Calculated properties

Within DD-RSH-CAM, orthorhombic perovskite PrInO3 (remark: 4f levels left out) is found to have a calculated band gap of 5.25 eV.
BaCu4Ge2 (R-3m) was studied in r²SCAN, where its K0 equals 82 GPa.